Computed values

r²SCAN on HSE06 geometries predicts that a Ga(Zr)-F(O) pair in monoclinic ZrO2 (P21/c) (charge +1, spin 1/2, on the O site with 3 Zr at a mean 2.09 Å, about C1 symmetry, nucleus: Zr with 7 O at 2.04 to 2.33 Å, 2.33 Å from the atom with the most spin) (remark: a lower, rearranged state exists; the isotropic part lacks core polarization; in a test radical the isotropic part was over 25% off the all-electron value) has an axial ⁹¹Zr hyperfine coupling b (A∥ = a + 2b) of 0.32 MHz. DD-PBE0 on HSE06 geometries predicts that a Mg(Hf)-C(O) pair in ordered Hf0.5Zr0.5O2 (Pc) (polar orthorhombic phase, Hf and Zr in alternate (001) planes, charge -1, spin 1/2, on the O site with 2 Hf and 1 Zr at a mean 2.11 Å, about C1 symmetry, nucleus: Zr with 7 O at 2.02 to 2.28 Å and 1 C at 2.54 Å, 2.54 Å from the atom with the most spin) (remark: the isotropic part lacks core polarization) has an axial ⁹¹Zr hyperfine coupling b (A∥ = a + 2b) of -1.36 MHz.